DFT results

Be4S5Se3Zn4 in R3m was studied in PBEsol, where its ΔEf equals -0.83 eV per atom.
Within r2SCAN, BaGe4Pd2Si2Sr in Amm2 is found to have an average distance from Sr to its 18 nearest neighbors of 3.442 Å.
Al2AsO8Sb in Cmmm was studied in r2SCAN, where its mean atomic volume equals 9.6 Å^3/atom.
Br4Li2Mg in Cmmm was studied in HSE06, where its calculated direct gap Eg,dir equals 5.830 eV.